Calculations on V_O with 2 N substituting for 2 adjacent O, near the amorphous SiO2/amorphous InGaZnO4 interface (a-InGaZnO4 side of interface 1, d = 3.3 Å) with TASK (remark: one site in one model; shallow levels aren't counted; includes a wider rearrangement of the stack; a more oxidized form may be more stable) yield a stable charge with the Fermi level at the VBM of amorphous InGaZnO4 of 6 e and a stable charge with the Fermi level at the CBM of amorphous InGaZnO4 of 0.00 e.